Computed values

| Crystal | Symmetry | Theory | Mean distance from the Cl site to its 2 nearest neighbours [Å] |
|---|---|---|---|
| BiCl | C2/m, No. 12 | r²SCAN+D3(BJ) | 2.779 |
| BaFe2P2Cl2 | C2/m | DFT (PBEsol) | 2.291 |
| CsSrCl3 | Cm | DFT (PBEsol) | 2.815 |